Simulation summary

transition-state theory on optB88-vdW//r2SCAN+rVV10 predicts that the reaction HfCp(NMe2)3 → Hf(C5H5)(NMe2)2* + NMe2* (HfCp(NMe2)3 = (cyclopentadienyl)tris(dimethylamido)hafnium) at a full inhibitor layer of ethanethiol (bound by EtSH → C2H5S* + ½ H2; 6.3 per nm²) on clean ruthenium (0001) surface (cell footprint 1.57 nm², gas pressure set to 10 Pa) (remark: not checked against measurements; from a constrained structure, not a true saddle; with estimated vibrations) has a log10(k/s⁻¹) from the adsorbed state at 250 °C of -46.7.

DD-PBE0 on HSE06 geometries gives a Vac_{N}-C_{N} pair in beta-trisilicon tetranitride (charge -1, spin 1/2, on the N site with 3 Si at a mean 1.73 Å and the N site with 3 Si at a mean 1.74 Å, about Cs symmetry, nucleus: Si with 2 N at 1.77 Å and 1 C at 1.78 Å, 3.0 Å from the atom with the most spin) (remark: the isotropic part lacks core polarization) an A_iso(²⁹Si) of -256 MHz and an A_dip(²⁹Si) (A∥ = A_iso + 2A_dip) of -13.9 MHz.

B3LYP-D4/C-PCM predicts that the first TS in the Si-O bond-breaking reaction of OH⁻(aq) with the SiO2 model cluster Si(OH)2F-OSi(OH)3 (2 further explicit waters, etchant at 1 mol/L, associative path; at this point: Si-O forms and H transfer) has a Si-O bond distance (bond to the leaving group) of 1.651 Å, an imaginary frequency magnitude of 351 1/cm, a Si-O distance (forming bond) of 1.984 Å and an attack angle relative to the bond to the leaving group of 87 deg.

CCSD(T)//ωB97X-D3(BJ) predicts that e + CClI2 → Cl + CI2+ + 2e (dissociative ionization, gas phase) (remark: not checked against measurements) has a 0 K thermochemical threshold energy of 11.13 eV.

HSE06 ΔSCF on r2SCAN+rVV10 geometries predicts that an O atom (in C5HF6O2; bonded to C, and to Zn of the surface) of reacted hexafluoroacetylacetone (enol) (split into C5HF6O2 (on In and Zn) and H (on O)) on pristine surface of amorphous InGaZnO4 (at a coverage of 0.86/nm²) (remark: not checked against measurements; one small patch, and a learned potential made the glass; other products may be lower) has a core-level O 1s binding-energy shift (relative to O bonded to C in gaseous Hhfac) of -0.56 eV.

transition-state theory on optB88-vdW//r2SCAN+rVV10 predicts that the reaction MoO2Cl2 → MoO2Cl* + Cl* at a full inhibitor layer of benzenethiol (bound by PhSH → C6H5* + S* + ½ H2; 2.0 per nm²) on clean molybdenum (110) surface (cell footprint 1.54 nm², gas pressure set to 10 Pa) (remark: not checked against measurements; an upper limit; with estimated vibrations) has a log10 of the reactive uptake coefficient at 400 °C of 0.0.

CCSD(T)//ωB97X-D3(BJ) gives gaseous WI (name: tungsten monoiodide) (remark: not checked against measurements; includes a large, rough spin-orbit shift; probably a little low, as the bonds to iodine come out too short) an EA_vert of 1.67 eV.

r2SCAN with HSE06 band edges predicts that the Fe_{In} defect in ordered In0.125Al0.875N (Cm, monoclinic) (alloy with an ordered atomic arrangement) (remark: this method missed its lab check on levels) has a zero-phonon line (ZPL) for electron capture at q = +1 of 3.64 eV, a Franck–Condon relaxation energy on electron trapping by the +1 charge state of 0.59 eV, an average phonon energy for electron capture in charge state +1 of 84 meV, a Huang–Rhys factor (lower bound) for electron capture in the +1 charge state of 7.0, a configuration-coordinate crossing-point barrier for electron capture by the +1 charge state of 3.97 eV and a free-to-bound emission linewidth at 300 K (electron capture in charge state +1) of 0.54 eV.

ωB97X-D3(BJ) predicts that the transition state for the gas-phase protolysis reaction SiBr4 + CH3OH → SiBr3OCH3 + HBr (on the singlet surface) has a H-Br distance (forming bond) of 1.85 Å and a forming-bond H-Br Mayer BO of 0.38.

optB88-vdW//rev-vdW-DF2 gives Co(CH2CHCH2)(CO)3 adsorbed on the Co/Si-terminated CoSi2(110) surface (remark: the same calculation in rev-vdW-DF2 missed its lab check) an Ead (negative = bound) of -0.67 eV and an energy of formation from Co(s), CH4(g), H2O(g) and H2(g) of 8.06 eV.

r2SCAN with HSE06 band edges predicts that the N_{As} defect in GaAs (gallium monoarsenide) has an only stable charge state of 0.00 e.

a collision-limit estimate on ωB97M(2)//PBE0-D3(BJ) predicts that the gas-phase reaction Zn(thd)2 → Zn(thd) + thd (thd: 2,2,6,6-tetramethyl-3,5-heptanedionato) (remark: not checked against measurements) has an upper limit of log10 k∞ (k∞ in s⁻¹) at 200 °C of -25.4, an upper limit of log10 k∞ (k∞ in s⁻¹) at 300 °C of -17.1 and an upper limit of log10 k∞ (k∞ in s⁻¹) at 400 °C of -11.2.

ωB97X-D3(BJ) gives the transition-state structure for vapor-phase formation of SiCl2(NH2)(CH2CH2CH3) and SiCl(OSiH3)3 from SiCl3(CH2CH2CH3) and Si(NH2)(OSiH3)3 (singlet path, step 2 of 2; second reactant: a molecular model of an amino group on oxide; surface modeled: silicon oxynitride) a distance between the Si and Cl atoms whose bond is broken in the reaction of 3.74 Å, a Si-Cl Mayer bond order (bond broken by the reaction) of 0.03, a distance between the Si and N atoms whose bond is broken in the reaction of 1.87 Å, a Si-N Mayer bond order (bond broken by the reaction) of 0.81, a Si–N separation for the bond created by the reaction of 1.81 Å and a Mayer bond order of the new Si–N bond made by the reaction of 0.97.

r2SCAN+rVV10 gives MoF6 adsorbed on bare NiAl(110) (coverage 1.08 per nm², intact) (remark: partly dissociated, with a bond stretched by over 18%) a total Bader charge summed over the adsorbate atoms, net of nuclear charge of -2.19 e, a ΔΦ of 1.01 eV and an absolute value of the Hirshfeld magnetic moment on the adsorbate of 1.22 μ_B.

transition-state theory with Eckart tunneling on ωB97M-V//ωB97X-D3(BJ) predicts that the gas-phase ligand exchange Cu(acac)2 + SiH2Cl2 → CuH(acac) + SiHCl2OC(CH3)(CHC(CH3)(O)) (acac: acetylacetonate) (remark: not checked against measurements) has a log10 of the reaction efficiency k/k_coll at 100 °C in the high-pressure limit of -12.8, a log10 of the reaction efficiency k/k_coll at 200 °C in the high-pressure limit of -11.4, a log10 of the reaction efficiency k/k_coll at 300 °C in the high-pressure limit of -10.6 and a log10 of the reaction efficiency k/k_coll at 400 °C in the high-pressure limit of -9.9.

r2SCAN+rVV10 gives an inhibitor layer of benzaldehyde (bound by benzaldehyde + H* → C7H7O*) on a-SiO2 (4.1 OH/nm²) (1.45 nm² surface unit cell, packing density 0.7 molecules/nm²) (remark: one patch of a glass that a learned potential made; the slab has a lower form; this layer may not form) a highest occupied level of the slab relative to vacuum of -6.81 eV and a LUMO energy of the slab relative to the vacuum level of -1.83 eV.